First-principles data

formula	space group	system	functional	remark	result
C$_6$MoSi$_4$W	P3m1	neutral carbon vacancy defect (site 2 of 6), 48-atom cell	TM	-	D(E) averaged from about 0.4 eV below to about 0.4 eV above E$_F$ 0.329 states/eV per atom
Br$_5$Cs$_2$SW	I4mm	-	DFT (r2SCAN)	doubtful: the average over energy may be far from the value at the Fermi level itself, and can even change the other way	D(E) averaged from about 0.4 eV below to about 0.4 eV above E$_F$ 0.342 states/eV per atom
AgCu	R$\bar{3}$m	-	MS0	-	D(E) averaged from about 0.4 eV below to about 0.4 eV above E$_F$ 0.280 states/eV per atom
CoCsS$_2$	Immm	antimony substitutional on sulfur (site 1 of 2), 1 in 16	DFT (r2SCAN)	-	D(E) averaged from about 0.4 eV below to about 0.4 eV above E$_F$ 0.366 states/eV per atom; spin polarization near E$_F$ 17.40 %; total spin magnetic moment of the cell 27.97 μ_B; largest atomic spin magnetic moment 2.537 μ_B
L12 MnPt3	Pm-3m	Co substituting for Mn, 11.1% Co	DFT (PBEsol)	-	D(E) averaged from about 0.4 eV below to about 0.4 eV above E$_F$ 0.887 states/eV per atom; spin polarization near E$_F$ 13.63 %; total spin magnetic moment of the cell 37.24 μ_B; largest atomic spin magnetic moment 3.786 μ_B
Ge$_3$Sb$_2$SeTe$_5$	Cm	neutral germanium vacancy defect (site 1 of 3), 33-atom cell	rVV10	-	D(E) averaged from about 0.4 eV below to about 0.4 eV above E$_F$ 0.311 states/eV per atom
Fe4CoGa	P4/mmm	Sn substituting for Ga, 1 in 4	DFT (PBEsol)	-	D(E) averaged from about 0.4 eV below to about 0.4 eV above E$_F$ 0.980 states/eV per atom; spin polarization near E$_F$ -15.62 %; total spin magnetic moment of the cell 40.15 μ_B; largest atomic spin magnetic moment 2.644 μ_B
GaMg$_3$Sn$_4$	Pmmm	-	r2SCAN-L	doubtful	D(E) averaged from about 0.4 eV below to about 0.4 eV above E$_F$ 0.394 states/eV per atom